DFT results

| compound | method | remark | specific resistance [fΩ m²] | mean electron reflection probability (incident from the (1 -5 5) grain) [%] | mean electron reflection probability (incident from the (-7 -1 1) grain) [%] | Landauer conductance per area [×10¹⁵ S/m²] |
|---|---|---|---|---|---|---|
| asymmetric 61.9° grain boundary (1 -5 5)/(-7 -1 1) (Σ17) in bcc Mo | r2SCAN + Landauer transport | this method missed its lab check; a form of nearly equal energy has another resistance | 0.952 | 52.1 | 54.7 | 0.5606 |